Simulation summary

formula & symmetry & functional & density of states within about 0.4 eV of the Fermi level [states/eV per atom] \\
\hline
ordered HfTe$_{0.5}$Se$_{1.5}$ & #164 & LDA & 0.164 \\